C2H10N2O12S4Zn3 (C2/c) | r²SCAN+rVV10 | heat of formation: -0.98 eV/atom
copper manganite (Imma) | r²SCAN+U | heat of formation: -1.65 eV/atom